Calculated properties

hydroxylated alpha-Al2O3 (0001) carrying 15.3 × 10¹⁴ bridging OH/cm², band of the bend of CH bonded to two C and Hf (the 5th highest in wavenumber of 8 such; 2 modes per cell) at the reacting site after the step O-H* + Hf(MeCp)2Me(OMe) → O-Hf(MeCp)2(OMe)* + CH4, 1.4 nm² cell
functional: PBEsol
remark: such values missed their lab check in r2SCAN+rVV10; the product may have lower forms
intensity-weighted centroid of the harmonic frequencies: 922 cm-1

pristine (100) surface of TiN, reaction Mo(PhEt)2 → C16H19Mo* + H* (by C-H scission, on the surface's metal atoms; Mo(PhEt)2 = bis(ethylbenzene)molybdenum) at a full inhibitor layer of 3-hexyne (bound by hexyne → C6H9* + ½ H2; 2.8 per nm²), less one molecule per cell,, 1.78 nm² cell
functional: r2SCAN+rVV10
remark: not checked against measurements; a structure isn't fully relaxed; an unconfirmed saddle
ETS relative to the separated reactants: 0.40 eV
ETS(inhibited) − ETS(uninhibited), each at its best site: 0.47 eV

the second transition state in the aqueous cleavage of the Si-As bond of Si(OH)3-AsH2 (a cluster model of arsenic-doped silicon) by water, 3 further explicit waters, in pure water, associative path; at this point: Si-As breaks
functional: B3LYP-D4/C-PCM
Si–As distance to the leaving group: 3.255 Å
imaginary-mode frequency νi (magnitude): 82 cm-1

AlMo3 [Pm-3n], bound F–vacancy pair, with the vacancy on the Al site,, F next to 5 Mo
functional: r2SCAN
lowest of the three local vibrational mode energies of F (host atoms fixed): 35 meV
second-lowest of the three local vibrational mode energies of F (host atoms fixed): 37 meV
highest vibrational mode energy ħω of F (host atoms fixed): 41 meV

surface-bound SiBr3CH3 on silicon-terminated Mo3Si(110)
functional: RPBE//rev-vdW-DF2
remark: the same calculation in rev-vdW-DF2 missed its lab check; an adsorbed state has a lower form, perhaps behind a barrier
adsorption energy (negative values indicate binding): 0.37 eV
formation energy with CH4(g), SiH4(g), HBr(g) and H2(g) as reference species: -1.50 eV

fluorite-type CoSi2 [Fm-3m], gallium-on-cobalt substitution
functional: PBEsol
remark: not checked against measurements
one third of the trace of the isotropic elastic dipole tensor, Tr(P)/3 (positive if the defect expands the lattice): 11.7 eV

gaseous TeH(tBu), name: (tert-butyl)hydridotellurium
functional: ωB97X-D3(BJ)
zero-point energy: 3.510 eV

2×1-reconstructed (100) face of germanium with one hydrogen atom chemisorbed on every dimer atom, band of the bend of GeH bonded to three Ge (8 modes per cell) at the reacting site before the step Ge-H* + Hf(NMe2)4 → Ge-Hf(NMe2)3* + HNMe2, 1.3 nm² cell
functional: rev-vdW-DF2
remark: not checked against measurements
IR intensity per cell with the field normal to the surface: 1.0 km/mol